Simulation summary

- hexagonal MoAu7 (P-6m2, hexagonal): WC density of states N(E) averaged over approximately E_F ± 0.2 eV 0.639 states/eV per atom
- orthorhombic IrCoRhAl4 (Amm2, orthorhombic), -2% biaxial strain in the (001) plane: r²SCAN+rVV10 density of states N(E) averaged over approximately E_F ± 0.2 eV 0.356 states/eV per atom, strain energy 14.14 meV/atom, mean in-plane stress (negative in compression) -8.388 GPa
- V6CrGe (Pm-3), at 3 GPa: r²SCAN-L density of states N(E) averaged over approximately E_F ± 0.2 eV 0.828 states/eV per atom
- orthorhombic ZrV2C2 (Immm, orthorhombic): DFT (r2SCAN) density of states N(E) averaged over approximately E_F ± 0.2 eV 0.365 states/eV per atom
- tetragonal Fe5Te4 (I4/m, tetragonal): MVS density of states N(E) averaged over approximately E_F ± 0.2 eV 0.439 states/eV per atom, spin polarisation in the vicinity of the Fermi level -3.03 %, maximum spin magnetic moment on a single atom 2.868 Bohr magnetons
- trigonal TiCo2IrSi5 (P3m1, trigonal), -0.5% biaxial strain in the (0001) plane: MS-PBEl density of states N(E) averaged over approximately E_F ± 0.2 eV 0.498 states/eV per atom, strain energy 0.655 meV/atom, mean in-plane stress (negative in compression) -1.265 GPa
- rhombohedral CuAg3Al3 (R3m, rhombohedral): DFT-PBEsol density of states N(E) averaged over approximately E_F ± 0.2 eV 0.314 states/eV per atom
- BaIr2Tl5 (Immm), at 1.5 GPa: DFT (r2SCAN) density of states N(E) averaged over approximately E_F ± 0.2 eV 0.450 states/eV per atom
- orthorhombic TaAu2Pd (Pmmn, orthorhombic): DFT (r2SCAN) density of states N(E) averaged over approximately E_F ± 0.2 eV 0.514 states/eV per atom
- hexagonal germanium(IV) sulfide (GeS2) (P63/mmc, hexagonal): DFT (r2SCAN) density of states N(E) averaged over approximately E_F ± 0.2 eV 0.379 states/eV per atom
- tetragonal Ca2MgAg4Zn3 (P-4m2, tetragonal): DFT (r2SCAN) density of states N(E) averaged over approximately E_F ± 0.2 eV 0.412 states/eV per atom
- tetragonal PdNiSn4 (P4/mmm, tetragonal): DFT (r2SCAN) density of states N(E) averaged over approximately E_F ± 0.2 eV 0.385 states/eV per atom
- tetragonal RbGeO (I4/mmm, tetragonal), at 1 GPa: DFT (r2SCAN) density of states N(E) averaged over approximately E_F ± 0.2 eV 0.167 states/eV per atom
- tetragonal Ta2CrRu (P4/mmm, tetragonal): WC density of states N(E) averaged over approximately E_F ± 0.2 eV 0.386 states/eV per atom, mean Fermi velocity ⟨v_F⟩ 3.686 10⁵ m/s
- WV2C (Cmcm), +1% uniaxial strain along [100]: BLYP density of states N(E) averaged over approximately E_F ± 0.2 eV 0.498 states/eV per atom
- trigonal Mn2Fe3In4 (P-3m1, trigonal), at 12 GPa: DFT (r2SCAN) density of states N(E) averaged over approximately E_F ± 0.2 eV 0.445 states/eV per atom, spin polarisation in the vicinity of the Fermi level -42.14 %, maximum spin magnetic moment on a single atom 3.544 Bohr magnetons
- TaWNiAl5 (Pmm2): DFT (r2SCAN) density of states N(E) averaged over approximately E_F ± 0.2 eV 0.448 states/eV per atom, VRH shear modulus G 98.32 GPa, Young's modulus (Voigt–Reuss–Hill average) 244.8 GPa, isotropic Poisson ratio (VRH) 0.245, polycrystalline longitudinal sound velocity 6.069 km s⁻¹, speed of sound (shear waves, polycrystal) 3.529 km s⁻¹
- FeRh2Ga3 (P4/mmm): DFT-PBEsol density of states N(E) averaged over approximately E_F ± 0.2 eV 0.444 states/eV per atom, VRH shear modulus G 95.97 GPa, Young's modulus (Voigt–Reuss–Hill average) 250.0 GPa, single-crystal elastic constant C11 324.1 GPa, single-crystal elastic constant C12 152.6 GPa, single-crystal elastic constant C13 153.8 GPa
- YIrGe2 (Cmcm), at 9 GPa: DFT (r2SCAN) density of states N(E) averaged over approximately E_F ± 0.2 eV 0.375 states/eV per atom
- NiAs-type niobium monosulfide, started as NiAs type: hybrid DFT (HSE06) density of states N(E) averaged over approximately E_F ± 0.2 eV 0.509 states/eV per atom, mean Fermi velocity ⟨v_F⟩ 7.296 10⁵ m/s
- rock-salt HgTe (Fm-3m), at 3 GPa: WC density of states N(E) averaged over approximately E_F ± 0.2 eV 0.525 states/eV per atom, mean Fermi velocity ⟨v_F⟩ 9.049 10⁵ m/s
- δ-vanadium mononitride, at 12 GPa: r²SCAN-L density of states N(E) averaged over approximately E_F ± 0.2 eV 0.818 states/eV per atom, mean Fermi velocity ⟨v_F⟩ 4.349 10⁵ m/s
- Mo2VS6 (C2/m): optB88-vdW density of states N(E) averaged over approximately E_F ± 0.2 eV 0.354 states/eV per atom, spin polarisation in the vicinity of the Fermi level 31.09 %, maximum spin magnetic moment on a single atom 0.210 Bohr magnetons
- hexagonal Mn4HgGaC2 (P-6m2, hexagonal): DFT (LDA) density of states N(E) averaged over approximately E_F ± 0.2 eV 0.559 states/eV per atom, spin polarisation in the vicinity of the Fermi level -17.82 %, maximum spin magnetic moment on a single atom 2.149 Bohr magnetons
- hexagonal tin monoselenide (SnSe) (P63/mmc, hexagonal), on the lattice of SnS: hybrid DFT (HSE06) density of states N(E) averaged over approximately E_F ± 0.2 eV 0.168 states/eV per atom, mean Fermi velocity ⟨v_F⟩ 8.299 10⁵ m/s
- cubic Cu7In (Fm-3m, cubic): DFT-PBEsol density of states N(E) averaged over approximately E_F ± 0.2 eV 0.243 states/eV per atom
- tetragonal WRu2Ni (P4/mmm, tetragonal): rMS-RPBEl density of states N(E) averaged over approximately E_F ± 0.2 eV 0.510 states/eV per atom, mean Fermi velocity ⟨v_F⟩ 5.004 10⁵ m/s
- monoclinic Au6In2Sb (C2/m, monoclinic): DFT-PBEsol density of states N(E) averaged over approximately E_F ± 0.2 eV 0.346 states/eV per atom
- PdNiIn4 (P4/mmm): WC density of states N(E) averaged over approximately E_F ± 0.2 eV 0.448 states/eV per atom
- Au3InSn2 (P4mm): DFT (LDA) density of states N(E) averaged over approximately E_F ± 0.2 eV 0.468 states/eV per atom
- trigonal MnHfSb2 (P-3m1, trigonal): SCAN density of states N(E) averaged over approximately E_F ± 0.2 eV 0.381 states/eV per atom, mean Fermi velocity ⟨v_F⟩ 6.274 10⁵ m/s, spin polarisation in the vicinity of the Fermi level -8.30 %, maximum spin magnetic moment on a single atom 4.008 Bohr magnetons
- NbPt3 (Pm-3m): SOGGA density of states N(E) averaged over approximately E_F ± 0.2 eV 1.325 states/eV per atom, mean Fermi velocity ⟨v_F⟩ 2.576 10⁵ m/s